With r²SCAN+rVV10, we obtain for Cu2RuTe3 (space group Pca21) a formation energy of -0.2 eV per atom.

With r2SCAN, we obtain for Al2W3N6 (space group No. 193) a bulk modulus of 301 GPa.